DFT results

Formula & Symmetry & Case & Method & Remark & Result \\
\hline
oxygen interstitial near the heterointerface of an amorphous HfO$_2$ film on amorphous In$_3$GaZn$_2$O$_8$ & - & 1.8 Å into the amorphous In3GaZn2O8 from interface 1, bonded to 1 Hf + 1 In + 1 O at charge +2, bonded to 2 Hf + 1 Zn at charge -2 & HISS & one site in one model; its depth differs with its charge; the same calculation in HSE06 missed its lab check & (0/-2) charge transition level above the a-In$_3$GaZn$_2$O$_8$ VBM 2.16 eV \\
gas-phase dissociative electron attachment e⁻ + InMe2(NMe2) → InMe2 + NMe2⁻ & - & - & ωB97M-V//ωB97X-D3(BJ) & not checked against measurements & thermodynamic threshold (T = 0 K) 2.22 eV \\
CH$_2$CH(ads) → C$_2$H$_2$(ads) + H(ads) on Si-terminated NbSi$_2$(10$\bar{1}$2) & - & - & harmonic transition-state theory on rev-vdW-DF2 & this method missed its lab check on barriers; the barrier may be far too high, as the path may not begin at the reactant's lowest pose & log10 k$_{fwd}$ (s⁻¹) at 200 °C 7.2; log10 k$_{fwd}$ (s⁻¹) at 300 °C 8.1; log10 k$_{fwd}$ (s⁻¹) at 400 °C 8.8; log10 of the reverse rate constant in s⁻¹ at 300 °C, per site at unit coverages 6.6 \\
missing O atom near the interface of amorphous HfO$_2$ with amorphous InGa$_3$Zn$_2$O$_8$ & - & 2.0 Å into the amorphous HfO2 from interface 1, total charge +1, reaction: H in the O vacancy → the vacancy + H on a nearby anion & HISS & one path at one site in one model; may include a change elsewhere in the stack; not checked against measurements & forward reaction barrier 1.72 eV \\
amorphous In-Ga-Zn-O (In:Ga:Zn = 5:1:6) & - & O atom (neighbours Zn at 1.95 Å (which has 4 O), Zn at 2.03 Å (4 O), Zn at 2.08 Å (3 O), In at 2.21 Å (5 O); 2.55 Å from the defect) at interstitial H (charge -1; as H on metal; nearest metals Zn at 1.7 Å, Zn at 1.8 Å, Zn at 2.7 Å, Zn at 3.1 Å and Zn at 3.2 Å) & r2SCAN ΔSCF & not checked against measurements; a learned potential made the glass; usually not the lowest form at this charge; without the cell's charged background, about 0.2 eV higher per unit of positive charge & XPS chemical shift ΔE$_b$ of the O 1s level relative to its mean in the defect-free film -0.31 eV \\
Al$_4$Ca & I4/mmm, no. 139 & vacant aluminum site, multiplicity 4, site-symmetry group -4m2 & RPBE + dilute-defect thermodynamics with r2SCAN vibrations & the same calculation in r2SCAN missed its lab check on diffusion in compounds & log10 of the equilibrium defect concentration per lattice site at 400 °C in the stoichiometric crystal -5.2; log10 c$_{eq}$ (per lattice site) at 400 °C, Al-rich by 0.2 at.% -5.8; log10 c$_{eq}$ (per lattice site) at 400 °C, Ca-rich by 0.2 at.% -2.5 \\
aqueous equilibrium [Ce(H2O)8]³⁺ + HPO4²⁻ ⇌ [Ce(HPO4)(H2O)8]⁺ & - & ligand, in any protonation state: phosphate & ωB97M-V/C-PCM//B3LYP-D4 with no outer waters & the same calculation in ωB97M-V/SMD missed its lab check & log₁₀ K$_{bind}$ (25 °C) 28.9 \\
gas-phase DEA pathway from B(CF$_3$)$_3$ to the fragment anion CF$_3$⁻ and its neutral counterpart B(CF$_3$)$_2$ & - & - & r2SCAN-D4//ωB97X-D3(BJ) & not checked against measurements & thermodynamic threshold (T = 0 K) 2.50 eV \\
an isolated pair of neutral P and Hg atoms & - & lowest electronic state found, relative to the separate atoms & scalar-relativistic LDA & not checked against measurements & V(r = 0.6 Å) 959.7 eV; V(r = 0.7 Å) 574.1 eV; V(r = 0.8 Å) 351.8 eV; V(r = 0.9 Å) 216.9 eV; V(r = 1 Å) 134.7 eV; V(r = 1.1 Å) 84.97 eV \\
gas-phase dissociative electron attachment e⁻ + c-C3F6O → C2F3O (SMILES F[C]1OC1(F)F) + CF3⁻ & - & parent molecule: hexafluoropropylene oxide & r2SCAN-D4//ωB97X-D3(BJ) & not checked against measurements & thermodynamic threshold (T = 0 K) 2.35 eV \\
β-Si3N4(0001) with 6.0 NH2 and 6.0 NH per nm² & - & band of the antisymmetric N-H stretch of hydrogen-bonded NH2 bonded to Si (the higher in wavenumber of 2 such; one mode per cell) at the reacting site after the step N-MoF5* + N2H4 → N-MoF4(NHNH2)* + HF (earlier: MoF6 binds at N-H and loses F as HF; one surface proton had also moved), 1.5 nm² cell & PBEsol & not checked against measurements; the product may have lower forms & absolute IR intensity A per cell (E-field perpendicular to the surface) 7.8 km/mol \\
one strontium atom on an unsupported, defect-free monolayer of GaS & - & - & RPBE on r2SCAN+rVV10 geometries & not checked against measurements & trans-sheet penetration energy barrier measured from the deepest adsorption or binding site 3.72 eV \\
uncovered (111) face of iridium & - & S atom (bonded to H and C, and to Ir of the surface) of intact adsorbed EtSH, coverage 0.98 × 10¹⁴ cm⁻² & PBEsol ΔSCF on r2SCAN+rVV10 geometries & its lab check passed, but had no case like this & Fermi-referenced S 2p3/2 XPS binding energy calibrated to a single measured peak 163.53 eV \\
Al adatom on Ti(0001) & - & - & r2SCAN+rVV10 & this method missed its lab check on barriers & minimum activation energy for surface diffusion by hopping 0.027 eV \\
2H-WSe$_2$ & P6$_3$/mmc, no. 194 & hydrogen–vacancy defect pair (H$_{\mathrm{i}}$–Va$_{\mathrm{Se}}$), 2H polytype, at the measured lattice, charge +1, C3v symmetry, local vibrational mode: the 2nd highest of 2, 2-fold degenerate & HSE06 & - & harmonic vibrational frequency 837 cm-1 \\
3C-SiC (F-43m) with Al on 3.12% of the Si sites (1.5×10²¹ cm⁻³) & - & periodic array of neutral dopants, at the undoped r2SCAN lattice, no spin-orbit coupling & LAK on r2SCAN geometries & the same calculation in HSE06 missed its lab check & hole optical effective mass 0.753 m_e; ħω_p 1.66 eV \\
uncovered (110) face of molybdenum & - & Zr atom (bonded to 3 N and 5 C) of intact adsorbed ZrCp(NMe2)3, coverage 0.89 × 10¹⁴ cm⁻² & r2SCAN+rVV10 & - & Zr–N bond length 2.24 Å; minimum Zr–C bond length 2.63 Å; longest Zr-C bond distance 2.65 Å; height above the topmost non-hydrogen atom of the adsorbate-free surface 2.9 Å \\
a free-standing (111) film of 8 cation layers cut from polar orthorhombic (Pca21) HfO2 & - & polar axis c, bare & PBEsol in Quantum ESPRESSO on r2SCAN+rVV10 geometries & not checked against measurements; includes the effect of the field from its faces' net charge & surface excess energy per unit area relative to the parent crystal, averaged over both sides 1.528 J/m^2 \\
amorphous In-Ga-Zn-O (In:Ga:Zn = 1:2:1) & - & H atom (no metal; nearest O at 2.44 and 2.65 Å; H at 0.748 Å) at an O vacancy holding two H (charge +1; as H2; the missing O was bonded to 1 In, 1 Ga and 1 Zn; nearest metals Ga at 2.0 Å, Zn at 2.0 Å, In at 2.9 Å, Ga at 3.1 Å and Ga at 3.2 Å) & r2SCAN & a learned potential made the glass; this form is never the stable one in HSE06 & N$_s$↑ − N$_s$↓ in the atom's PAW sphere 0.011 electrons \\
amorphous InGaZnO4 & - & O atom (bonded to 2 In and 2 Zn; 3.63 Å from the defect) at an O vacancy (charge 0; the missing O was bonded to 3 In and 1 Zn; nearest metals Zn at 1.6 Å, In at 1.6 Å, In at 2.3 Å, In at 2.5 Å and Ga at 3.6 Å) & r2SCAN & such values missed their lab check; a learned potential made the glass; the sign means little, as η is near 1 & electric quadrupole coupling constant C_Q of the O-17 nucleus 2.70 MHz; electric field gradient asymmetry parameter 0.95 \\
bare TiN(100) & - & reaction [C6H6N]* + MoCp2H2 → H* + [C6H6N]MoH(C5H5)2 (MoCp2H2 = bis(cyclopentadienyl)dihydridomolybdenum) at a full inhibitor layer of aniline (bound by aniline → C6H6N* + ½ H2; 4.5 per nm²), 1.78 nm² cell & rev-vdW-DF2//r2SCAN+rVV10 & not checked against measurements; from a constrained structure, not a true saddle; its electronic state is in doubt & saddle-point energy relative to the isolated reactants 4.71 eV; reaction barrier from the adsorbed state 5.18 eV \\
the gas-phase ion-pair formation e⁻ + MoCl3(NMe2) → MoCl3⁻ + NMe2⁺ + e⁻ & - & - & B2GP-PLYP-D3(BJ)//ωB97X-D3(BJ) & not checked against measurements; a ground state's spin is unsure; the ion is taken intact, though it has a lower isomer & thermodynamic threshold (T = 0 K) 9.49 eV \\
theta-CuAl2 & I4/mcm & Zr on Al's site & PBEsol & not checked against measurements & defect relaxation volume 5.8 Å³; formation energy sensitivity to equibiaxial tensile strain in the (001) plane, ∂E$_{form}$/∂ε 35 meV/%; slope of defect formation energy vs. axial tensile strain, uniaxial stress in the [100] direction 11 meV/% \\
amorphous In-Ga-Zn-O (In:Ga:Zn = 1:3:6) & - & 84 O atoms, quenched sample no. 4, free of defects & HSE06 on r2SCAN geometries & such values missed their lab check; a learned potential made the glass & mean absolute C_Q(¹⁷O) (all sites) 3.62 MHz; mean oxygen-17 quadrupolar coupling magnitude C_Q for the 32 atoms with 3 metal nearest neighbours 5.03 MHz; mean oxygen-17 quadrupolar coupling magnitude C_Q for the 52 atoms with 4 metal nearest neighbours 2.75 MHz \\
gas-phase dissociative ionization e⁻ + ZrF(NMe2)2 → Zr(NMe2)2 + F⁺ + 2 e⁻ & - & - & PBE0-D3(BJ)//ωB97X-D3(BJ) & not checked against measurements; a ground state's spin is unsure & thermodynamic threshold (T = 0 K) 24.26 eV \\
pristine C54-TiSi$_2$(001) & - & reaction MoO2Cl2 → MoO2Cl* + Cl* at a full inhibitor layer of butanethiol (bound by BuSH → C4H9S* + H*; 5.1 per nm²), less one molecule per cell,, A = 1.57 nm², P = 10 Pa & transition-state theory on rev-vdW-DF2//r2SCAN+rVV10 & not checked against measurements; from a constrained structure, not a true saddle; the slab has a lower form; with estimated vibrations & log10 of the site-normalised forward rate (s⁻¹) at 400 °C, reverse step neglected 4.2 \\
Si & - & erbium substitutional & DD-RSH-CAM & - & distance between Er and its nearest neighbor Si in the +1 charge state 2.69 Å; off-centre displacement of the Er atom at charge +1 1.04 Å; distance between Er and its nearest neighbor Si in the 0 charge state 2.70 Å; off-centre displacement of the Er atom at charge 0 1.02 Å; distance between Er and its nearest neighbor Si in the -1 charge state 2.73 Å; off-centre displacement of the Er atom at charge -1 1.02 Å \\
Mg in place of Al at the 180° domain wall on (21-30) in wurtzite AlN & - & an IDB* with a kink every 2½ cells, whose step moves those kinks, charge -1, one defect per 82 Å² of wall & r2SCAN+rVV10 & not checked against measurements; uncorrected for its images' field, which can attract the wall & ΔE‡ of the domain-wall step through the defect, easier direction 0.904 eV; energy barrier for the domain wall to step through the defect in the harder direction 0.912 eV; overall energy barrier for the domain wall to pass the defect, easier direction 1.123 eV; highest overall energy barrier for domain-wall motion past the defect in the harder direction 1.181 eV \\
gaseous ScCl3(CO) & - & name: carbonyltrichloroscandium & ωB97M-V//ωB97X-D3(BJ) & - & Cl 3p character of the vertically ionized orbital 100 %; √⟨r²⟩ of the orbital emptied upon vertical ionization 2.5 Å \\
alpha-quartz SiO$_2$ & P3$_2$21, no. 154 & hydrogen–arsenic defect pair (H$_{\mathrm{i}}$–As$_{\mathrm{Si}}$), charge -1, spin 1/2, about C1 symmetry, nucleus: O with 1 Si at 1.58 Å and 1 As at 1.92 Å, 1.92 Å from the atom with the most spin & DD-PBE0 on HSE06 geometries & this charge is never the stable one; the sign means little, as η is near 1 & ¹⁷O quadrupolar coupling constant C$_Q$ -3.63 MHz \\
gaseous WOF4(NHMe2)⁺ & - & doublet, in loosely held pieces, cation of: (dimethylamine)tetrafluorooxotungsten & ωB97X-D3(BJ) & - & Hirshfeld spin population on each F atom 0.00 \\
(111)-oriented SrTiO$_3$/SrZrO$_3$ perovskite superlattice & - & period of 1 + 1 cation planes, relaxed to zero stress, P21/c, pseudocubic frame with a ≤ b ≤ c & PBEsol & the same calculation in r2SCAN+rVV10 missed its lab check; omits the quantum motion that keeps real SrTiO3 non-polar & wavenumber of the soft transverse optical phonon polarised along a 126 cm-1; soft-mode frequency along the b axis 106 cm-1; frequency of the soft mode polarized along c 106 cm-1; fractional soft-mode contribution to ε$_{ion}$ along a 0.43; soft-mode fraction of the ionic dielectric constant along b 0.12; soft-mode dielectric strength normalised to the sum over all polar phonons (E ∥ c) 0.12 \\